First-principles data

gaseous S2Cl2⁻, doublet, anion of: disulfur dichloride | ωB97X-D3(BJ) | minimum Hirshfeld spin population on any S atom: 0.19 | highest Hirshfeld-partitioned spin population at a single S center: 0.54